r2SCAN + SOC gives AlYGe (space group Cmcm, no. 63) (r2SCAN structure, axes a < c < b) an areal ballistic conductance for transport normal to the (001) plane of 0.329 ×10¹⁵ S/m², an areal ballistic conductance for transport normal to the (100) plane of 0.458 ×10¹⁵ S/m², an areal ballistic conductance for transport normal to the (010) plane of 0.270 ×10¹⁵ S/m², an areal ballistic conductance for transport normal to the (110) plane of 0.438 ×10¹⁵ S/m², an areal ballistic conductance for transport normal to the (101) plane of 0.410 ×10¹⁵ S/m² and an areal ballistic conductance for transport normal to the (011) plane of 0.326 ×10¹⁵ S/m². HSE06 hybrid DFT gives B2 ScAl (space group Pm-3m) (remark: not checked against measurements) an areal ballistic conductance for transport normal to the (001) plane of 0.379 ×10¹⁵ S/m², an areal ballistic conductance for transport normal to the (110) plane of 0.387 ×10¹⁵ S/m², an areal ballistic conductance for transport normal to the (111) plane of 0.381 ×10¹⁵ S/m² and a ballistic conductance per area, mean over all planes of 0.383 ×10¹⁵ S/m².